| compound | symmetry | case | method | remark | E_f [eV per atom] |
|---|---|---|---|---|---|
| Si2AsNO | P2_1 | - | SevenNet-0 (machine-learned potential) | - | -0.96 |
| Li2AgAsSe2S2 | Fmm2 | - | r²SCAN | - | -0.64 |
| Ag9Cu | Pmmm | - | GGA-PBEsol | - | 0.03 |
| ZrSnSSe3 | Pmn21 | sheet, 1 layer | LDA | doubtful: it includes the strain energy of another functional's geometry | -0.84 |
| LuCuAl | P-62m | - | r²SCAN | - | -0.51 |
| GaSn2As | I-42d | - | BEEF-vdW | - | -0.05 |
| ZrTiNbN3 | C2/c | - | r2SCAN+D3(BJ)+SOC | doubtful: it includes the strain energy of another functional's geometry | -1.72 |
| Sr2Ni2As2N | C2/m | - | GGA-PBEsol | - | -0.71 |